DFT results

Crystal & System & Theory & Remark & Quadrupole coupling C_Q of ²H [MHz] & Field-gradient asymmetry η \\
\hline
amorphous InGaZnO$_{4}$ & H atom (of a hydroxyl; nearest O at 0.991 and 1.71 Å; its O has Ga at 1.87 Å (which has 4 O), In at 2.21 Å (6 O)) at interstitial H (charge +1; as a hydroxyl; nearest metals Ga at 2.4 Å, Ga at 2.5 Å, In at 2.5 Å, In at 2.6 Å and Zn at 3.3 Å) & HSE06 on r2SCAN geometries & such values missed their lab check, which had only other elements; a learned potential made the glass & 0.210 & 0.13 \\